First-principles data

crystal	space group	functional	volume [A^3/atom]
NaCuHgSiSSe3	P1	hybrid DFT (HSE06)	24.3